DFT results

HfRh4In2Si [P4/mmm], +1% biaxial strain in the (001) plane
functional: r2SCAN-L
calculated band gap: 0.00 eV

Mn2IrCo2PdGa2 [P-4m2]
functional: PET-OMat-S (machine-learned potential)
formation energy: -0.31 eV/atom

BaFeSbO6 [P312], spins ferromagnetic
functional: OFR2
total magnetic moment per atom: 0.33 μB per atom

ScAl2Ga2N5 [Imm2]
functional: r²SCAN
VRH shear modulus G: 84.98 GPa
Young's modulus E in the Hill approximation: 221.7 GPa
Voigt-Reuss-Hill Poisson ratio ν_VRH: 0.304
longitudinal wave speed cL in a polycrystal: 8.270 km/s
polycrystalline transverse sound velocity: 4.385 km/s